Simulation summary

When the etch step (*Ge)2(*GeH)GeH + H2O(g) → (*Ge)(*GeH)GeH(OH) + *GeH (H2O breaking the Ge-Ge back bond) on Ge(100)-(2×1), with one H on each dimer atom (1.28 nm² cell) is calculated with r²SCAN+rVV10 (remark: this method missed its lab check on barriers), the activation barrier (from the adsorbed state) is 1.69 eV, the transition-state energy (relative to the separated reactants) is 1.43 eV, the reverse barrier is 0.73 eV and the overall barrier (largest rise from any state to a later one) is 1.69 eV.